With HSE06, we obtain for C16Co3CrNO14 in P21/m, no. 11 (under an applied pressure of 4 GPa) a calculated minimum direct band gap of 2.938 eV.
Calculations on AgCuHgGeTe4 in P1, no. 1 with PET-OMat-S (machine-learned potential) yield a compression modulus of 39 GPa.
With LDA, we obtain for ZnSnSb2 in I-42d, no. 122 (+3% strain along the [100] axis, no transverse cell relaxation) an E(ε) − E(0) of 6.077 meV atom⁻¹ and an applied uniaxial stress (σ > 0 for tension) of 2.129 GPa.
Calculations on TaMn2S6 in C2/m, no. 12 (ferromagnetic (010) planes stacked antiferromagnetically) with r2SCAN+D3(BJ) yield a magnetic moment of 0.0 μB per atom.